Calculated properties

Formula, System, Method, Remark, "Segregation energy relative to the film centre, negative if favourable [eV per Nd]"
"freestanding ZrO2 membrane with (001) faces and 6 cation layers, derived from the monoclinic P21/c polymorph", "unpassivated slab, 2×1 in-plane supercell, 2 Nd in place of Zr and 1 missing O per 54 Å², dopants in the second cation plane", PBEsol on r²SCAN+rVV10 geometries, the same calculation in r2SCAN+rVV10 missed its lab check; includes a lasting rearrangement of the host; the doped film is only metastable with the dopants in the middle; includes a rearrangement of a face with the dopants in the middle, -0.558